Computed values

Crystal & Space group & Case & Theory & Remark & Result \\
\hline
Co-for-N substitution at one site 2.1 Å below the TiN(100) surface & - & - & rev-vdW-DF2 & a lower state may have been missed; a lower magnetic state may have been missed & vertical offset of Co above the highest atoms of the clean substrate -1.96 Å; Co displacement from the ideal lattice site 0.18 Å; minimum Co–Ti interatomic distance 2.15 Å; Bader charge on Co -1.23 e; net change in the slab magnetic moment 0.0 μB; maximum host-atom displacement 0.36 Å \\
β-Si$_{3}$N$_{4}$(0001) surface with 6.0 NH$_{2}$/nm² and 6.0 NH/nm² & - & reaction NH2* + H2O2 → OOH* + NH3 (surface group's replacement), calculated in a cell of 1.50 square nanometers & rev-vdW-DF2//r2SCAN+rVV10 & not checked against measurements; a higher saddle may lie on the way; the saddle covers only part of the step & barrier height ΔE‡ referenced to the adsorbed reactant state 1.44 eV; TS energy relative to isolated reactants 0.80 eV; reverse barrier height measured from the adsorbed product state 1.48 eV \\
OCFO* dissociation to CO$_{2}$* + F* at the (111) surface of copper & - & - & harmonic transition-state theory on rev-vdW-DF2 & this method missed its lab check on barriers & base-10 logarithm of the forward reaction rate constant in s⁻¹ at 200 °C 8.1; base-10 logarithm of the forward reaction rate constant in s⁻¹ at 300 °C 9.1; base-10 logarithm of the forward reaction rate constant in s⁻¹ at 400 °C 9.8; log10(k$_{rev}$/s⁻¹) at 300 °C, per site at unit coverages 5.4 \\
wurtzite GaN & P63mc & Be on Ga's site next to a vacancy of N, net spin 1 μB at charge +1 and 0 μB at charge 0 & r²SCAN & one charge is never the lowest (negative U); from an extrapolated curve; such barriers missed their lab check, and real ones can be far lower & Marcus barrier height for electron trapping at the defect with charge +1 0.42 eV; activation barrier for capture of a hole at charge 0, Marcus model 0.07 eV \\
bare Ni(111) slab & - & N atom (in H3N2; bonded to H and N, and to 2 Ni of the surface) of the adsorbed product of the step N2H4 → NHNH2* + H* (N2H4 dissociates at a bond to H), adsorbed at a surface density of 1.20 × 10¹⁴ per cm² & r2SCAN ΔSCF on r2SCAN+rVV10 geometries & not checked against measurements; the product may have lower forms & N 1s CLS (reference: N bonded to 2 H and N in N$_{2}$H$_{4}$ gas, adsorbate-free surface WF added) -2.10 eV; initial-state contribution to the N 1s core-level shift relative to N bonded to 2 H and N in gas-phase N$_{2}$H$_{4}$ (work function of the adsorbate-free surface added) 2.04 eV; final-state contribution ΔE$_{final}$ to the N 1s BE shift from N bonded to 2 H and N in gaseous N$_{2}$H$_{4}$ (vacuum-referenced by adding the adsorbate-free surface's work function) -4.14 eV \\
Ti(CH3CH(CH3)O)4 adsorbed on Si-terminated C54-TiSi2(111) precovered with 17.6 Ti per nm² & - & 1.82 nm² of surface per periodic cell & RPBE//rev-vdW-DF2 & the same calculation in rev-vdW-DF2 missed its lab check on clean surfaces; an adsorbed state may be short-lived & change in adsorption energy relative to the clean surface (positive = weaker binding) -2.34 eV \\
AlH(CH$_{3}$)Cl(ads) → Al(CH$_{3}$)Cl(ads) + H(ads) on Al-terminated Ni$_{2}$Al$_{3}$(10$\bar{1}$1) & - & - & harmonic transition-state theory on RPBE//rev-vdW-DF2 & - & base-10 logarithm of the forward reaction rate constant in s⁻¹ at 200 °C 8.7; base-10 logarithm of the forward reaction rate constant in s⁻¹ at 300 °C 9.4; base-10 logarithm of the forward reaction rate constant in s⁻¹ at 400 °C 10.0; log10(k$_{rev}$/s⁻¹) at 300 °C, per site at unit coverages 10.7; log10 of the probability of reaction per surface impingement from the gas at 300 °C 0.0 \\
(111)-oriented CaTiO$_{3}$/CaHfO$_{3}$ perovskite superlattice & - & alternating 2 and 2 cation layers, stress-free, SG Pc (No. 7), pseudocubic a ≤ b ≤ c & r2SCAN+rVV10 & not checked against measurements & average polar shift of Ti in the a direction 0.018 Å; average polar displacement of Ti along b 0.008 Å; site-averaged Ti polar displacement δ$_{c}$ 0.008 Å; P$_{ionic}$ from formal oxidation states 0.1 μC/cm2 \\